- LiCa2AsO (space group No. 123): DFT (r2SCAN) m_e* 0.24 mₑ
- NbW3VC5 (space group No. 156): PET-OMat-S (machine-learned potential) enthalpy of formation -0.19 eV atom⁻¹
- Sc4FeRu3 (space group No. 229): MS0 (remark: doubtful) enthalpy of formation -0.39 eV atom⁻¹
- Ga7AlN5As3 (space group P3m1), -4.5% biaxial strain in the (0001) plane: SevenNet-0 (machine-learned potential) (remark: without LO-TO splitting) top zone-centre optical mode 466 1/cm
- TaMo3Se7Te (space group No. 156), 4.5 GPa: rVV10 lowest Γ-point phonon frequency excluding acoustic modes (imaginary reported as negative) 21.59 1/cm
- TiVGe (space group I4/mmm): DFT-PBEsol lowest Γ-point phonon frequency excluding acoustic modes (imaginary reported as negative) 132.9 1/cm
- chalcopyrite BeGeP2: DFT-PBEsol average volume per atom 17.3 Å^3/atom
- FrRb2Ag3As2 (space group No. 166), using the FrRb2Ag3Sb2 cell parameters: PET-MAD-S 1.6 (machine-learned potential) (remark: without LO-TO splitting) top zone-centre optical mode 209 1/cm
- ZrVC (space group No. 12), using the ZrTiC cell parameters: DFT-PBEsol electrical resistivity at 300 K 60.9 uOhm cm
- Ag2CdGeS4 (space group I-42m), -1% uniaxial strain along [100]: DFT-PBEsol elastic strain energy 0.206 meV/atom, uniaxial stress σ (positive in tension) -0.293 GPa
- CaYCuSe3 (space group No. 63): DFT-PBEsol enthalpy of formation -1.53 eV atom⁻¹
- BeCd4Se3Te2 (space group No. 44), 2 GPa: BLYP computed band-gap energy 0.62 eV